rhombohedral MgNi2In4 in R-3m, No. 166 by DFT (PBEsol) → volume per atom 20.3 Å^3/atom
monoclinic InAlBP3 in Cm, No. 8 by PET-OMat-S (machine-learned potential) → volume per atom 18.9 Å^3/atom
monoclinic Y3In3SeS5 in Cm, No. 8 by PET-OMat-S (machine-learned potential) (remark: doubtful: the cells may differ in a second way, such as a distortion that only some of them made, so their differences needn't come from the stated change) → volume per atom 27.2 Å^3/atom
hexagonal Gd3Ag3Si2Ge in P-62m, No. 189 by SevenNet-0 (machine-learned potential) → volume per atom 21.0 Å^3/atom